Computed values

* CGePb4 (Cm, No. 8): PBEsol DOS within ~0.2 eV of EF 0.346 states/eV per atom
* GaSiTi (Cmcm, No. 63), under 6 GPa: HISS DOS within ~0.2 eV of EF 0.290 states/eV per atom
* Be5Ti (P6/mmm, No. 191), at the lattice parameters of Be5Zr: r2SCAN DOS within ~0.2 eV of EF 0.326 states/eV per atom
* Si2CGe (Fmm2), -2.4% uniaxial strain along [001]: r2SCAN DOS within ~0.2 eV of EF 0.029 states/eV per atom, E_strain 5.261 meV/atom, axial stress under uniaxial loading (tensile positive) -4.255 GPa
* CSi7 (P-4m2, No. 115), under 15 GPa: GFN1-xTB (tight binding) DOS within ~0.2 eV of EF 0.051 states/eV per atom
* GaNbPd (P-6m2, No. 187): r2SCAN+SOC DOS within ~0.2 eV of EF 0.634 states/eV per atom, mean magnitude of the group velocity on the Fermi surface 2.597 10⁵ m/s
* Br4Pd (I41md, No. 109): MS-B86bl (remark: doubtful: it relaxed to a cell whose proportions differ from the given one's by over 8%) DOS within ~0.2 eV of EF 0.908 states/eV per atom
* YTi2Rh3 (P4/mmm), on the lattice of YHf2Rh3: LDA (remark: doubtful) DOS within ~0.2 eV of EF 0.861 states/eV per atom
* YZn2Al3 (P6/mmm): MGGAC DOS within ~0.2 eV of EF 0.385 states/eV per atom
* MgAu2ZnGa (P3m1): AM05 DOS within ~0.2 eV of EF 0.248 states/eV per atom
* Ir2Y2Zn (Immm, No. 71): TPSS DOS within ~0.2 eV of EF 0.490 states/eV per atom
* Ni2ScZr (P4/mmm, No. 123): r2SCAN+rVV10 DOS within ~0.2 eV of EF 0.857 states/eV per atom, mean magnitude of the group velocity on the Fermi surface 4.224 10⁵ m/s
* NNaSe3 (R-3c, No. 167): LDA DOS within ~0.2 eV of EF 0.712 states/eV per atom
* ruthenium monosilicide (RuSi) (P21/c, No. 14): vdW-DF-cx DOS within ~0.2 eV of EF 0.545 states/eV per atom
* In2Pt3Sr (P6/mmm, No. 191), at the lattice parameters of SrPt3Al2: LDA (remark: doubtful) DOS within ~0.2 eV of EF 0.283 states/eV per atom
* NiCoO2 (R-3m), on the lattice of PtCoO2: AM05 DOS within ~0.2 eV of EF 0.853 states/eV per atom, mean magnitude of the group velocity on the Fermi surface 1.548 10⁵ m/s, largest local magnetic moment (spin contribution) 0.000 μB
* BaP2Rh2 (I4/mmm, No. 139): PBEsol DOS within ~0.2 eV of EF 0.630 states/eV per atom, VRH shear modulus G 53.52 GPa, VRH-averaged elastic modulus E 135.6 GPa, c11 191.2 GPa, c12 78.32 GPa, c13 59.16 GPa
* Ag2Ti (P4/nmm, No. 129): LDA (VWN) DOS within ~0.2 eV of EF 0.557 states/eV per atom
* TiZn2Si (P4/mmm), +1% biaxial strain in the (001) plane: r2SCAN DOS within ~0.2 eV of EF 0.276 states/eV per atom, mean magnitude of the group velocity on the Fermi surface 6.656 10⁵ m/s, E_strain 2.457 meV/atom, mean in-plane normal stress in the tension-positive convention 2.710 GPa
* N3Ta4 (I4/mmm, No. 139), +2.4% [001] uniaxial strain, lateral dimensions fixed: HSE06 DOS within ~0.2 eV of EF 0.229 states/eV per atom, E_strain 12.98 meV/atom, axial stress under uniaxial loading (tensile positive) 14.04 GPa
* MgSi5 (P-6m2, No. 187): mBEEF DOS within ~0.2 eV of EF 0.369 states/eV per atom
* ZrPtPd2 (P4/mmm): mBEEF DOS within ~0.2 eV of EF 0.214 states/eV per atom, mean magnitude of the group velocity on the Fermi surface 3.438 10⁵ m/s
* Ir3Mo (P63/mmc, No. 194), biaxial ε∥ = -0.75%, (0001) plane: r2SCAN-L DOS within ~0.2 eV of EF 0.634 states/eV per atom, E_strain 3.837 meV/atom, mean in-plane normal stress in the tension-positive convention -5.227 GPa
* rocksalt zinc selenide, +3% (001) biaxial strain, out-of-plane dimension fixed: HSE06 DOS within ~0.2 eV of EF 0.175 states/eV per atom, mean magnitude of the group velocity on the Fermi surface 3.716 10⁵ m/s, E_strain 17.34 meV/atom, mean in-plane normal stress in the tension-positive convention 4.460 GPa
* VCu2 (Cmcm): LDA DOS within ~0.2 eV of EF 0.873 states/eV per atom
* Cr2MoVN4 (P3m1), +2.4% biaxial strain in the (0001) plane: HSE06 DOS within ~0.2 eV of EF 0.359 states/eV per atom, E_strain 23.28 meV/atom, mean in-plane normal stress in the tension-positive convention 17.23 GPa
* CaGa3Ge (Cm, No. 8): HSE06 DOS within ~0.2 eV of EF 0.226 states/eV per atom
* Y2ZrIn2 (Immm): HSEsol DOS within ~0.2 eV of EF 0.849 states/eV per atom
* CaMgYWO6 (Cm): HSE06 DOS within ~0.2 eV of EF 0.239 states/eV per atom
* In2La3Zn (P4/mmm, No. 123), +2.25% (001) biaxial strain, out-of-plane dimension fixed: LDA DOS within ~0.2 eV of EF 0.888 states/eV per atom, E_strain 9.336 meV/atom, mean in-plane normal stress in the tension-positive convention 2.436 GPa
* NZr2 (P-3m1, No. 164): SCAN DOS within ~0.2 eV of EF 0.911 states/eV per atom, mean magnitude of the group velocity on the Fermi surface 2.707 10⁵ m/s
* AgBaSn3 (I4mm, No. 107): LDA DOS within ~0.2 eV of EF 0.296 states/eV per atom